DFT results

otherwise Cl-covered Si(001)-2×1, reaction B(CH3)3(g) → B(CH3)2* + CH3* (dissociative adsorption) at the two atoms of one dimer (bare Si and bare Si), 2.36 nm² cell; r2SCAN+rVV10; TS bond length of the new B-Si bond: 3.01 Å; TS bond length of the new C-Si bond: 2.48 Å; TS bond length of the scissile B-C bond: 1.62 Å